Computed values

At the optB86b-vdW on r²SCAN geometries level, Sn dissolved in cubic rhodium aluminide (Pm-3m, No. 221) (rich limits from the elemental reference phases or the onset of spontaneous vacancy formation, neglecting secondary compound phases) (remark: the same calculation in r2SCAN missed its lab check) shows an activation energy for Al-vacancy-mediated diffusion at equilibrium under Rh-rich conditions, referenced to the most stable site of 1.69 eV and an activation energy for Al-vacancy-mediated diffusion at equilibrium under Al-rich conditions, referenced to the most stable site of 3.42 eV.

At the RPBE on r²SCAN geometries level, Re dissolved in cubic AlOs (Pm-3m, No. 221) (rich limits from the elemental reference phases or the onset of spontaneous vacancy formation, neglecting secondary compound phases) (remark: the same calculation in r2SCAN missed its lab check) shows an activation energy for Al-vacancy-mediated diffusion at equilibrium under Os-rich conditions, referenced to the most stable site of 6.71 eV and an activation energy for Al-vacancy-mediated diffusion at equilibrium under Al-rich conditions, referenced to the most stable site of 8.37 eV.

At the optB86b-vdW on r²SCAN geometries level, Sc dissolved in tetragonal titanium trialuminide (I4/mmm, No. 139) (rich limits from the elemental reference phases or the onset of spontaneous vacancy formation, neglecting secondary compound phases) (remark: the same calculation in r2SCAN missed its lab check; this route is in doubt) shows an activation energy for Al-vacancy-mediated diffusion at equilibrium under Ti-rich conditions, referenced to the most stable site of 2.81 eV and an activation energy for Al-vacancy-mediated diffusion at equilibrium under Al-rich conditions, referenced to the most stable site of 5.17 eV.

At the RPBE on r²SCAN geometries level, In dissolved in tetragonal niobium trialuminide (I4/mmm, No. 139) (rich limits from the elemental reference phases or the onset of spontaneous vacancy formation, neglecting secondary compound phases) (remark: the same calculation in r2SCAN missed its lab check) shows an activation energy for Al-vacancy-mediated diffusion at equilibrium under Nb-rich conditions, referenced to the most stable site of 2.22 eV and an activation energy for Al-vacancy-mediated diffusion at equilibrium under Al-rich conditions, referenced to the most stable site of 2.78 eV.

According to PBEsol on r²SCAN geometries, La dissolved in cubic gold dialuminide (Fm-3m, No. 225) (rich limits from the elemental reference phases or the onset of spontaneous vacancy formation, neglecting secondary compound phases) (remark: the same calculation in r2SCAN missed its lab check; this route is in doubt) has an activation energy for Al-vacancy-mediated diffusion at equilibrium under Au-rich conditions, referenced to the most stable site of 0.70 eV and an activation energy for Al-vacancy-mediated diffusion at equilibrium under Al-rich conditions, referenced to the most stable site of 1.38 eV.